Crystal & Symmetry & System & Method & Remark & Result \\
\hline
Cs$_{2}$Rh$_{2}$NiS$_{4}$ & - & (110) film, ≈8-Å-thick layer with the outermost S substituted by O, indices in the ordered crystal's lattice basis & BEEF-vdW & - & calculated bandgap energy 0.0 eV \\
Pt$_{4}$In & Imma, No. 74 & - & r²SCAN & - & ΔE$_{f}$ -0.3 eV per atom \\
Fe$_{8}$Co$_{4}$SiGe$_{3}$ & P-43m, No. 215 & - & PBEsol+DMFT & - & calculated bandgap energy 0.0 eV \\
FeNi$_{4}$Zn$_{3}$ & P4/mmm, No. 123 & Pt-for-Ni substitution (next to 4 Ni and 8 Zn), dopant: Pt, 12.5% & GGA-PBEsol & - & cell length a 2.626 Å; lattice parameter c 13.53 Å; mean dopant–neighbour distance over the 12 closest atoms 2.606 Å; relative variation of the volume per atom 3.131 % \\
Sc2InS4 & I41/amd & Se substituting for S, 1 in 16 & r²SCAN & - & cell length a 7.668 Å; lattice parameter c 10.85 Å; mean dopant–neighbour distance over the 4 closest atoms 2.687 Å; relative variation of the volume per atom 1.149 % \\
Ca$_{2}$Pd$_{3}$Sb & P6$_{3}$/mmc, No. 194 & In-for-Sb substitution, 1 in every 6 substituted & GGA-PBEsol & - & substitution energy 0.6 eV \\
Sr$_{2}$CuAgZn & Cm, No. 8 & - & r²SCAN & - & D(E) averaged from about 0.4 eV below to about 0.4 eV above E$_{F}$ 0.498 states/eV per atom; Hill shear modulus 14.80 GPa; Hill-averaged Young's modulus 38.44 GPa; energy relative to the composition-weighted average of Sr$_{2}$Cu$_{2}$Zn and Sr$_{2}$Ag$_{2}$Zn in their Immm forms 10.18 meV/atom; ν$_{VRH}$ 0.299; longitudinal acoustic velocity (polycrystalline average) 3.123 km s⁻¹ \\
AlGaS$_{3}$ & Cc, No. 9 & - & vdW-DF2 & - & hole conductivity effective mass (directional harmonic mean) 0.805 m_e; energy relative to the composition-weighted average of Ga$_{2}$S$_{3}$ and Al$_{2}$S$_{3}$ in their I41md forms 2.331 meV/atom \\
LaPd2GaGe & P4/nmm & (100) surface, 6.5 Å film & r2SCAN+rVV10 & - & surface formation energy 1.4 J/m² \\
cubic barium zirconate & - & Si-for-O substitution, dopant: Si, 8.33% & r²SCAN & - & net μ$_{spin}$ per cell 2 Bohr magnetons \\
Ba$_{2}$SrPd$_{4}$Bi$_{3}$ & C222, No. 21 & Pb-for-Bi substitution (5-fold site), 1 in every 9 substituted & PET-OMAD-S (machine-learned potential) & - & substitution energy 0.4 eV \\
BaLaCuS3 & P21/m & - & GGA-PBEsol & - & calculated direct gap E$_{g}$,dir 0.770 eV \\
Sr$_{2}$MgAu$_{3}$Al$_{4}$ & C222, No. 21 & Pb-for-Al substitution (site 1 of 3), 1 in every 12 substituted & r²SCAN & - & D(E) averaged from about 0.4 eV below to about 0.4 eV above E$_{F}$ 0.446 states/eV per atom \\
TiNiCuAl & Imm2, No. 44 & - & r2SCAN+rVV10 & - & D(E) averaged from about 0.4 eV below to about 0.4 eV above E$_{F}$ 0.484 states/eV per atom \\
CrGa$_{2}$Sb$_{2}$ & Ibam, No. 72 & (010)-oriented surface, 5.8 Å slab & r²SCAN & - & net magnetic moment μ 0.4 Bohr magnetons per atom \\
Al$_{7}$P$_{4}$Sb$_{2}$As & P1, No. 1 & - & r²SCAN & doubtful & m$_{e}$* 0.32 m_e \\
FeAl$_{2}$B$_{2}$ & P4/mbm, No. 127 & - & HSE & - & D(E) averaged from about 0.4 eV below to about 0.4 eV above E$_{F}$ 0.228 states/eV per atom; degree of spin polarisation around E$_{F}$ -34.46 %; highest spin magnetic moment among all atomic sites 1.826 Bohr magnetons \\
Ti$_{2}$WIn & P4/mmm, No. 123 & neutral Ti vacancy, 32-atom supercell & HSE & - & D(E) averaged from about 0.4 eV below to about 0.4 eV above E$_{F}$ 0.463 states/eV per atom \\
ordered Sn$_{0.5}$Ge$_{0.5}$Se$_{2}$ & - & sheet & r²SCAN & - & CBM depth below vacuum 5.5 eV \\
HSbS$_{2}$ & P-1, No. 2 & neutral native Sb interstitial, 32-atom supercell & r2SCAN+D3(BJ) & - & displacement d$_{max}$ of the most displaced host atom 0.677 Å \\
Sc2NiIn & P4/mmm & - & GGA-PBEsol & - & ΔE$_{f}$ -0.5 eV per atom \\
Mg$_{2}$Ga & P-62m, No. 189 & Sn-for-Mg substitution (13-fold site), 1 in every 18 substituted & PET-OMat-S (machine-learned potential) & - & substitution energy 0.3 eV \\
LaZrCu & Cmcm, No. 63 & - & r2SCAN+D3(BJ) & - & atomic volume 23 Å3/atom \\
TbIr2B2 (100) & #70 & 8.7 Å film & GGA-PBEsol & - & D(E) averaged from about 0.2 eV below to about 0.2 eV above E$_{F}$ 1.665 states/eV per atom; degree of spin polarisation around E$_{F}$ -86.50 %; highest spin magnetic moment among all atomic sites 5.834 Bohr magnetons \\